{"compound": "gaseous GeF2(OH)", "system": "name: difluoro(hydroxo)germanium", "method": "ωB97M-V//ωB97X-D3(BJ)", "Ge-centred 4s character of the orbital holding the additional electron in the structurally relaxed anion [%]": 36, "Ge-centred 4p character of the orbital holding the additional electron in the structurally relaxed anion [%]": 27, "F-centred 2p character of the orbital holding the additional electron in the structurally relaxed anion [%]": 19, "O-centred 2p character of the orbital holding the additional electron in the structurally relaxed anion [%]": 11, "root-mean-square radius of the excess electron's orbital at the optimized anion geometry [angstrom]": 1.7}